Simulation summary

Calculations on WTa5Al2 (P-4m2) with PET-OMat-S (machine-learned potential) yield a lowest Γ-point phonon frequency excluding acoustic modes (imaginary reported as negative) of 80.64 cm-1.

With DFT (PBEsol), we obtain for Na3NbO8 (I-42m) a lowest Γ-point phonon frequency excluding acoustic modes (imaginary reported as negative) of -54.09 cm-1, an average ε∞ of 2.885 and a long-wavelength refractive index n∞ averaged over polarisation directions of 1.698.

Calculations on Rb2AgHoF6 (I4/m) with SevenNet-l3i5 (machine-learned potential) yield a lowest Γ-point phonon frequency excluding acoustic modes (imaginary reported as negative) of -34.11 cm-1.

Calculations on Ir8FeCo (Cmmm) with MACE-MPA-0 (machine-learned potential) yield a lowest Γ-point phonon frequency excluding acoustic modes (imaginary reported as negative) of 86.27 cm-1.

Calculations on Ni5CuIn9 (P31m) with PET-OMat-S (machine-learned potential) yield a lowest Γ-point phonon frequency excluding acoustic modes (imaginary reported as negative) of 40.09 cm-1.

Calculations on TaCo4Au (F-43m) with hybrid DFT (HSE06) (remark: doubtful) yield a lowest Γ-point phonon frequency excluding acoustic modes (imaginary reported as negative) of -195.1 cm-1.

Calculations on Lu2S2Te (P-3m1) with DFT (r2SCAN) yield a lowest Γ-point phonon frequency excluding acoustic modes (imaginary reported as negative) of 74.37 cm-1.

Calculations on WNb3C2N2 (P3m1) with SevenNet-l3i5 (machine-learned potential) yield a lowest Γ-point phonon frequency excluding acoustic modes (imaginary reported as negative) of 89.93 cm-1.